DFT results

At the WC level, FeSb (P63/mmc) (spins alternating (10-10) planes) shows a density of states within about 0.4 eV of the Fermi level of 0.839 states/eV per atom and a largest spin moment on one atom of 1.447 μB.
According to GGA-PBE, Ti<sub>3</sub>AlC<sub>2</sub> (titanium aluminum carbide 312) (P6<sub>3</sub>/mmc, no. 194) has a density of states within about 0.4 eV of the Fermi level of 0.328 states/eV per atom.